Computed values

| formula | symmetry | system | method | remark | result |
|---|---|---|---|---|---|
| tetragonal Ge2InLa2 | P4/mbm | Pb dopant on an In site, 1 of 6 replaced | HSE | - | density of states within about 0.4 eV of the Fermi energy 0.370 states/eV per atom |
| TiNi4P2 | P42/mnm | (001) surface, 7.0 Å film | HISS | doubtful: it includes the strain energy of another functional's geometry | specific surface energy 2.13 J/m2 |
| monoclinic ordered Nb0.6Ta0.4N | Cm | - | r²SCAN | - | density of states within about 0.4 eV of the Fermi energy 0.092 states/eV per atom |
| cubic CsBH4 (cesium borohydride) | F-43m | (0 0 1) surface plane, thickness t = 7.2 Å | GGA-PBEsol | - | specific surface energy 0.09 J/m2 |
| monoclinic Mo2S6Ta | Cm | two-dimensional structure, 2L | vdW-DF-cx | - | work function 5.81 eV |
| Mg2Y3Au3Zn | Amm2 | - | BEEF-vdW | - | density of states within about 0.2 eV of the Fermi energy 0.729 states/eV per atom |
| orthorhombic Ti5W | Cmmm | - | HSE | - | theoretical energy band gap 0.00 eV |
| monoclinic HfS8TiZr2 | Pm | two-dimensional structure, 2L | optB88-vdW | - | theoretical energy band gap 0.72 eV |
| monoclinic Hf2S8SnV | P2/m | two-dimensional structure, 2L | rVV10 | - | work function 6.16 eV |
| Ga3N2P | Imm2 | (100) surface, 8.5 Å film | r2SCAN+D3(BJ) | - | theoretical smallest direct gap 2.061 eV |
| SrFe2P4 | I4/mmm | Se substituting for P, 1 in 16 | r²SCAN | - | substitution energy 0.89 eV |
| hexagonal InPd2Sb | P-6m2 | Bi dopant on a Sb site, 1 of 8 replaced | GGA-PBEsol | - | density of states within about 0.4 eV of the Fermi energy 0.470 states/eV per atom |